Formula, Theory, Remark, Surface exchange rate per path for the adatom at 25 °C [s⁻¹], Surface exchange rate per path for the adatom at 100 °C [s⁻¹], Surface exchange rate per path for the adatom at 250 °C [s⁻¹], Surface exchange rate per path for the adatom at 400 °C [s⁻¹]
single adatom of Ru on Mo(110) with one quarter of its top-layer sites taken by Cu, transition-state theory on r2SCAN+rVV10, "not checked against measurements; the added element's arrangement is assumed; the prefactor is assumed, and may be tenfold off", 2.5e-06, 0.0096, 120, 22000
individual Cu ad-atom on Cu(100) whose topmost layer has one in four atoms replaced by Mg, transition-state theory on r2SCAN+rVV10, "not checked against measurements; the adatom is metastable, as it's lower once it enters or rearranges the surface; the added element's arrangement is assumed; the prefactor is assumed, and may be tenfold off", 1.6e+06, 3.6e+07, 1.2e+09, 8.7e+09